First-principles data

According to GGA-PBEsol, F on an interstitial site at the 90° (edge) 1/2⟨110⟩ dislocation in Rh in Fm-3m (Burgers vector b = 1/2⟨110⟩, ξ = ⟨112⟩, glide on (111), linear defect density of 1 per 9.3 Å) (remark: the same calculation in r2SCAN missed its lab check in other metals) has a segregation energy to the dislocation, sign chosen so that positive means attraction of 2.37 eV.
According to rev-vdW-DF2, cyclo[C(CH3)(SiH)CHCHCHCH]* on Si-terminated PtSi(011) (lattice axes b < a < c) has a shortest Si-Pt distance (adsorbate Si, surface Pt) of 2.42 Å, a shortest C-Si distance (adsorbate C, surface Si) of 1.94 Å, a maximum C-C bond length within the adsorbate of 1.59 Å, a C–Si bond length in the adsorbate of 1.93 Å and a Si–H bond length in the adsorbate of 1.51 Å.